First-principles data

crystal  space group  case  functional  result
TaNb₇N₅ (tantalum niobium nitride)  #38  neutral nitrogen vacancy (next to 6 Nb), 26-atom host supercell  r2SCAN+SOC  mean density of states in a window of roughly ±0.4 eV centred on E_F 0.583 states/eV per atom
YRuSb₂ (yttrium ruthenium antimonide)  #129  (100) facet, 13.0 Å slab  DFT (PBEsol)  specific surface energy 1.25 J m-2